First-principles data

The magnesium–magnesium complex ($\mathrm{Mg_{Ga}}$–$\mathrm{Mg_{Ga}}$) in beta-gallium oxide (charge 0, spin 1, on the Ga site with 4 O at a mean 1.84 Å and the Ga site with 6 O at a mean 2.00 Å, about C1 symmetry, nucleus: Ga with 4 O at 1.81 to 1.90 Å, 4.82 Å from the atom with the most spin) was studied in DD-PBE0 on HSE06 geometries, where its quadrupole coupling eQVzz/h of ⁶⁹Ga equals 29.9 MHz and its net spin on the atom (in its Voronoi cell) equals -0.006 electrons. The silicon–nitrogen complex ($\mathrm{Si_{Ga}}$–$\mathrm{N_{i}}$) in wurtzite gallium nitride (P6$_{3}$mc) (charge +1, spin 1/2, about Cs symmetry, nucleus: Ga with 4 N at 1.96 Å, 2.9 Å from the atom with the most spin) was studied in DD-PBE0 on HSE06 geometries (remark: the sign means little, as η is near 1), where its quadrupole coupling eQVzz/h of ⁶⁹Ga equals 3.99 MHz.